I-4 Ni3P(100) on I4/mmm K2HgO2(001) by r2SCAN+rVV10 => shortest distance across 1.86 Å, interface dipole 3.47 eV